Computed values

orthorhombic AgCuGaBS₄ (space group P222₁) by r²SCAN+rVV10 -> average volume per atom 17.3 Å3/atom
LiMn2(PO4)2·2H2O (space group P1) by r²SCAN+U -> average volume per atom 9.9 Å3/atom
Th3Ni3Sb4 (space group I-43d) by DFT (r2SCAN) -> average volume per atom 22.2 Å3/atom
hexagonal TaPt₉Sn₂ (space group P6₃/mmc) by DFT (r2SCAN) -> average volume per atom 16.1 Å3/atom
monoclinic Cu₃Ga₂IrO₆ (space group C2/m) by DFT (r2SCAN) -> average volume per atom 11.3 Å3/atom
triclinic Nb₃Te₂Br₄ (space group P-1) by r²SCAN+D4 -> average volume per atom 27.1 Å3/atom
Cu3Ta7O19 (space group P63/m) by DFT (PBEsol) -> average volume per atom 11.6 Å3/atom
orthorhombic CeNb₃O₉ (space group Pna2₁) by DFT (r2SCAN) -> average volume per atom 12.1 Å3/atom
cubic Sc₂Sn₃Br₁₂ (space group Ia-3d) by r²SCAN+rVV10 -> average volume per atom 29.4 Å3/atom
CaMg3ZnO5 (space group R3m) by r²SCAN+rVV10 -> average volume per atom 10.1 Å3/atom
tetragonal LiSc₄Al₃ (space group P4/mmm) by DFT (r2SCAN) -> average volume per atom 19.5 Å3/atom
monoclinic NaGeSiN₃ (space group Cc) by r²SCAN+rVV10 -> average volume per atom 11.3 Å3/atom